Computed values

Formula  Space group  Method  Calculated E_gap [eV]
Sc2Ti2O7  C2/m  HSE06  3.61
LiSr2NH2  Pnma  HSE06  2.37